* orthorhombic chromium molybdenum oxide (CrMoO₄) in Cmmm, No. 65: r2SCAN+U D_calc 5.54 g/cm^3, energy relative to the most stable decomposition products -13 meV per atom
* tetragonal lithium thallium oxide (LiTlO₂) in I4₁/amd, No. 141, compare: structure: PBE against the same structure PBE energy relative to the lower-energy structure reported in the trial 46 meV per atom
* monoclinic europium orthosilicate (Eu₂SiO₄) in P2₁, No. 4: DFT-r2SCAN enthalpy of formation -3.2 eV per atom
* monoclinic CdBiS₂Br in C2/m, No. 12: DFT-PBE D_calc 5.92 g/cm^3, energy relative to the most stable decomposition products 19 meV per atom, cohesive energy (E_coh) 2.73 eV per atom
* cubic intermetallic SmNi₄Cd in F4̄3m, No. 216: DFT-PBEsol V/N 14 Å³ per atom
* tetragonal Re₂SiAs₂ in P4̄c2, No. 116: r2SCAN+rVV10 enthalpy of formation 0.0 eV per atom
* tetragonal lithium cobalt chromium fluoride (LiCoCrF₆) in P4₂nm, No. 102: r2SCAN+U maximum local moment m_max 2.64 Bohr magnetons, spontaneous magnetization 0.00 T, energy of the lowest non-ferromagnetic order relative to the ferromagnetic state -8 meV per magnetic atom
* NbOsSi in Pnma: DFT-r2SCAN V/N 15 Å³ per atom
* orthorhombic vanadium manganese silicide (VMn₂Si₆) in C222, No. 21: DFT-r2SCAN enthalpy of formation -0.3 eV per atom
* trigonal rubidium beryllium aluminum fluoride (RbBe₂AlF₈) in P3̄, No. 147: DFT-r2SCAN D_calc 2.91 g/cm^3, energy relative to the most stable decomposition products -1 meV per atom, cohesive energy (E_coh) 5.14 eV per atom
* monoclinic vanadium molybdenum oxide (V₂MoO₆) in C2/m, No. 12: DFT-r2SCAN calculated band gap 0.0 eV
* orthorhombic LaYO3 in Pnma: diffusion Monte Carlo on cohesion (with LDA's fixed nodes) DMC atomization energy per atom 7.28 eV per atom
* Mn5FeGa2 in P-4m2: DFT-r2SCAN magnetization M 0.4 μB per atom
* tetragonal sodium silver europium telluride (NaAg₂EuTe₄) in I4mm, No. 107: r2SCAN+rVV10 (remark: the magnetic order is undecided) magnetization M 0.9 μB per atom
* orthorhombic potassium manganese tin oxide (KMn₂SnO₆) in Ama2, No. 40: r2SCAN+rVV10 bulk modulus 62 GPa
* orthorhombic copper oxide (Cu₇O₈) in Immm, No. 71: DFT-r2SCAN calculated band gap 0.0 eV